First-principles data

r²SCAN gives a (101̄0) slab of Rh₃Sn₂Bi (P6/mmm) a surface formation energy of 1.23 J m⁻².
r2SCAN+rVV10 predicts that the (101) surface of Rb5PdO2Te (P4/mmm) (remark: may be polar) has a surface formation energy of 0.33 J m⁻².
r²SCAN gives a (11̄1) slab of Ca₂Pb₂ZrTi₃O₁₂ (P1) a surface formation energy of 1.03 J m⁻².
r²SCAN predicts that the (20-3) surface of Li2Sr4(O2)5 (C2/m) has a surface formation energy of 0.31 J m⁻².
r²SCAN predicts that the (001) surface of MgFe2As2 (P-4m2) has a surface formation energy of 0.48 J m⁻².
r2SCAN+rVV10 gives the (100) surface of Sr4Sb2Te (I-42d) (remark: may be polar) a surface formation energy of 0.86 J m⁻².
r²SCAN gives a (110) slab of ThIr₃B (Pm3̄m) a surface formation energy of 1.79 J m⁻².
r²SCAN predicts that a (100) slab of NaLiInBi (P4/nmm) (remark: perhaps lowered by a distortion) has a surface formation energy of 0.35 J m⁻².
GGA-PBEsol gives the (11-21) surface of Hf2O (P-31m) a surface formation energy of 1.88 J m⁻².
r2SCAN+rVV10 predicts that a (112) slab of Na₂InAlSn₄ (Cc) (remark: may be polar) has a surface formation energy of 0.65 J m⁻².
r²SCAN predicts that a (103) slab of Na₄Li₃Se (P4/nmm) (remark: perhaps lowered by a distortion) has a surface formation energy of 0.26 J m⁻².
r²SCAN gives the (210) surface of LiAuZn2 (Fm-3m) (remark: perhaps lowered by a distortion) a surface formation energy of 1.11 J m⁻².
r²SCAN predicts that a (211) slab of Ti₃Cu₂O (P4₁32) has a surface formation energy of 2.04 J m⁻².
r²SCAN predicts that the (10-10) surface of Rh2Si (P-62m) has a surface formation energy of 1.96 J m⁻².
r²SCAN predicts that a (101̄1) slab of Ba₈Bi₁₀O₂₇ (R3̄) (remark: perhaps lowered by a distortion) has a surface formation energy of 0.37 J m⁻².
r²SCAN predicts that a (116) slab of BeSi₃As₂ (I4̄m2) has a surface formation energy of 1.22 J m⁻².